Simulation summary

1. Ca₅Au₃/InAlAs₂ (001): r2SCAN with HSE06 band edges (remark: this method failed its lab check) barrier height Φ_Bn 0.22 eV, barrier height Φ_Bp 1.14 eV
2. a-Ge₃N₄ on a GaN (0001) substrate: r2SCAN with dielectric-dependent hybrid r2SCAN band edges (remark: doubtful; this method missed its lab check) valence band discontinuity ΔE_v (positive if higher in GaN) -0.49 eV
3. Sb₂S₃ (100)/YNiSb (110) interface: r2SCAN+rVV10 with HSE06 band edges valence band discontinuity ΔE_v (positive if higher in Sb₂S₃) -0.86 eV, conduction band discontinuity ΔE_c (positive if higher in Sb₂S₃) 0.53 eV
4. LaZn (110) grown on Ta₂O₅ (100): r2SCAN+rVV10 (remark: this method failed a lab check: work of separation) work of interfacial separation 1.33 J m⁻²
5. LaSb (100) on a BAs (110) substrate: r2SCAN+rVV10 with HSE06 band edges (remark: this method failed a lab check: a barrier's change between two metals on one substrate) barrier height Φ_Bn 1.30 eV, barrier height Φ_Bp 0.45 eV
6. RhO2 on AlN(10-10): r2SCAN with HSE06 band edges (remark: this method failed its lab check) barrier height Φ_Bn 3.41 eV, barrier height Φ_Bp 2.19 eV
7. In₀.₃₁₂₅Al₀.₆₈₇₅As₀.₁₈₇₅Sb₀.₈₁₂₅/Ga₀.₅₆₂₅Al₀.₄₃₇₅Sb on GaSb(001): HSE06 with spin–orbit coupling conduction band discontinuity ΔE_c (positive if higher in Ga0.5625Al0.4375Sb) -0.070 eV, valence band discontinuity ΔE_v (positive if higher in In₀.₃₁₂₅Al₀.₆₈₇₅As₀.₁₈₇₅Sb₀.₈₁₂₅) -0.139 eV, theoretical E_g(In₀.₃₁₂₅Al₀.₆₈₇₅As₀.₁₈₇₅Sb₀.₈₁₂₅) 1.328 eV, theoretical E_g(Ga0.5625Al0.4375Sb) 1.120 eV
8. RbTmS₂ (10-14)/AlInP₂ (100) [zincblende (110)] interface: r2SCAN+rVV10 with HSE06 band edges (remark: 4f levels left out) valence band discontinuity ΔE_v (positive if higher in RbTmS₂) -0.79 eV, conduction band discontinuity ΔE_c (positive if higher in RbTmS₂) 0.21 eV